Simulation summary

Q: What does DFT-HSE06 give for Ge2 Sb2 Se5 (P-3m1, No. 164)?
A: The theoretical layer band gap is 0.92 eV.

Task: estimate the DFT-HSE06 result for a F_{O} center in B2 O6 Ti1 Zn1 (P21/c, No. 14) (on the 4e position, fractional coordinates 0.06, 0.67, 0.9) (remark: further charges may be stable).
Answer: transition level above valence band (+1/0) 3.40 eV and transition level below conduction band (+1/0) 0.99 eV

Task: estimate the r²SCAN+rVV10 with HSE06 band edges result for a Mg_{Al} center in Al2 Mg2 S5 (P-3m1, No. 164) (remark: further charges may be stable).
Answer: zero phonon line (electron capture at charge 0) 2.19 eV, relaxation energy (electron capture at charge 0) 0.61 eV, mean phonon energy (electron capture at charge 0) 40 meV, lower bound on the Huang Rhys factor (electron capture at charge 0) 15.3, classical barrier to nonradiative capture (electron capture at charge 0) 1.03 eV and emission peak if radiative (electron capture at charge 0) 1.58 eV

Q: What does DFT-r2SCAN give for the (100) surface of ScPt2In (Fm-3m) (ending in ScIn over 2 Pt)?
A: The work function is 3.68 eV.

Q: What does DFT-r2SCAN give for the (0001) face of Al1 Ba1 Ge1 (P-6m2, No. 187) (AlGe termination above Ba)?
A: The work function is 4.55 eV.

Task: estimate the DFT-HSE06 result for V_{Ga}–F_{i} in Ga1 N1 (remark: v_Ga–F_i can rearrange into a lower defect; shallow levels aren't counted).
Answer: highest stable charge 1 e

Task: estimate the DFT-HSE06 result for a H_{i} center in Hg1 Se3 Zn2 (Cc, No. 9).
Answer: transition level above valence band (+1/0) 1.44 eV and transition level below conduction band (+1/0) 0.00 eV

Q: What does r²SCAN with HSE06 band edges give for an Al_{Ti} center in LN-type ZnTiO3 (remark: further charges may be stable)?
A: The transition level above valence band (0/-1) is 0.64 eV and the transition level below conduction band (0/-1) is 3.93 eV.

Q: What does DFT-r2SCAN give for the (10-10) face of Ca1 F6 Zn2 (P-31m, No. 162) (2 F termination above Zn, from the bulk band edges)?
A: The ionization potential is 8.04 eV.

Task: estimate the r²SCAN with HSE06 band edges result for a Sr_{Ag} center in Ag1 P1 S4 Zn1 (Pna21, No. 33) (defect formation energy minimized over growth conditions).
Answer: formation energy with Fermi level in mid gap 2.09 eV

Q: What does PBE0 give for Mg_{Hf}–Ta_{Hf} in polar orthorhombic HfO2 (Pca21, No. 29) (remark: the host may rearrange around Mg_Hf–Ta_Hf(+2); the host may rearrange around Mg_Hf–Ta_Hf(+1); a lower state of Mg_Hf–Ta_Hf(+2) may be missing)?
A: The transition level above valence band (+2/+1) is 1.00 eV.

Task: estimate the r²SCAN+rVV10 with HSE06 band edges result for a Te_{i} center in ordered Hg0.25Zn0.75Te (Pmn21, No. 31).
Answer: transition level above valence band (+2/+1) 0.04 eV, transition level below conduction band (+2/+1) 1.60 eV, transition level above valence band (+1/0) 0.35 eV and transition level below conduction band (+1/0) 1.29 eV

Q: What does DFT-HSE06 give for a H_{i} center in ordered Sn0.25Ge0.75O2 (Immm, No. 71)?
A: The transition level above valence band (+1/0) is 3.28 eV and the transition level below conduction band (+1/0) is 0.02 eV.

Q: What does DFT-r2SCAN give for the (10-1) face of Ag5 Bi1 O4 (P21/c, No. 14) (half a plane of Ag termination above O, O, Ag2Bi, Ag2O4, Ag2Bi, O, O, 4 Ag and O, from the bulk band edges)?
A: The ionization potential is 5.20 eV.

Q: What does r²SCAN with HSE06 band edges give for a V_{O} center in B2 Ba2 Mg1 O6 (R-3m, No. 166)?
A: The transition level above valence band (+2/+1) is 2.59 eV, the transition level below conduction band (+2/+1) is 4.02 eV, the transition level above valence band (+1/0) is 3.29 eV, the transition level below conduction band (+1/0) is 3.32 eV, the transition level above valence band (0/-1) is 5.18 eV and the transition level below conduction band (0/-1) is 1.42 eV.

Q: What does DFT-HSE06 give for the (0001) face of C6 Co1 Dy1 N6 (P63/mmc, No. 194) (half a plane of Co termination above 3 C, from the bulk band edges) (remark: 4f levels left out)?
A: The ionization potential is 8.63 eV.

Task: estimate the DFT-r2SCAN result for a randomly substituted solid solution of Te0.938Se0.062O3 (R-3c, No. 167).
Answer: mixing energy 4.3 meV/atom, interaction parameter 0.296 eV per shared site, density 6.28 g/cm³ and volume above Vegard's law 0.0 %

Q: What does r²SCAN with HSE06 band edges give for an O_{i} center in O2 Sr1 Zn1 (Pnma, No. 62)?
A: The zero phonon line (hole capture at charge -2) is 2.36 eV, the relaxation energy (hole capture at charge -2) is 1.00 eV, the mean phonon energy (hole capture at charge -2) is 33 meV, the lower bound on the Huang Rhys factor (hole capture at charge -2) is 30.2, the classical barrier to nonradiative capture (hole capture at charge -2) is 0.46 eV and the emission peak if radiative (hole capture at charge -2) is 1.36 eV.

Task: estimate the DFT-r2SCAN result for the (110) face of C4 Mo1 Ta4 (I4/m, No. 87) (half a plane of Mo termination above TaC).
Answer: tensile surface stress averaged over directions 1.9 N/m

Q: What does DFT-r2SCAN give for the (011) surface of CaV3Sb4 (Fmmm) (ending in Sb over Sb and V)?
A: The moment within spheres of topmost atoms (V) is 1.89 μB.

Q: What does DD-RSH-CAM give for a V_{Ag} center in Ag2 Mg1 S4 Sn1 (I-4, No. 82) (Wyck. 2c, x/a = 0, y/b = 0.5, z/c = 0.25) (remark: further charges may be stable)?
A: The transition level above valence band (+1/-1) is 0.55 eV and the transition level below conduction band (+1/-1) is 2.00 eV.

Q: What does r²SCAN+rVV10 give for the (110) face of chalcopyrite ZnGeSb2 (I-42d, No. 122) (ZnGeSb2 termination above ZnGeSb2)?
A: The work function is 4.68 eV.

Task: estimate the DFT-r2SCAN result for a neutral V_{Sb} center in Ca3 O6 Sb1 (R-3, No. 148) (3b site (0, 0, 0.5), under Sb-rich conditions).
Answer: formation energy 6.28 eV

Q: What does DFT-r2SCAN give for the (001) surface of MnFeGa (I4mm) (ending in Mn over Fe)?
A: The work function is 3.48 eV.